| compound | symmetry | theory | width of hyperbolic range [eV] | mean interband ε2 from 800 to 2500 nm |
|---|---|---|---|---|
| Cu4NbTi | Immm | r²SCAN | 0.00 | 28 |
| Y4TeSeS2 | P2/m | r²SCAN | 0.75 | 24 |
| Sc5AsSe5 | C2/m | r²SCAN | 0.00 | 5.8 |
| Pt6PdSb | P4/mmm | r²SCAN | 0.00 | 59 |